Simulation summary

AsI3 [R-3], -1% uniaxial strain along [1-100] / r2SCAN+D3(BJ) / calculated min. direct gap: 2.442 eV
SnSe₂, ultrathin sheet, cell parameters taken from SnS₂ / HSEsol / calculated min. direct gap: 1.806 eV